First-principles data

* amorphous Al2SiO5, reaction Si-O + H2 → Si-H + H-O of one molecule with one Si-O bond, at one 1.62 Å bond picked as typical, with the attacked Si bonded to 5 O, and the leaving O to 1 Si and 2 Al at angles of 93° and 132° to the bond: rev-vdW-DF2 on r2SCAN+rVV10 geometries (remark: barely checked against measurements; a learned potential made the glass; other bonds change too; probably about 0.2 eV too low, to judge by coupled cluster on molecules; the search is unsure in glasses with a metal; the attacked bond doesn't fully break) saddle-point energy (isolated molecule + pristine glass taken as zero) 2.86 eV, ΔE‡ relative to the molecule's lowest minimum beside the bond 2.52 eV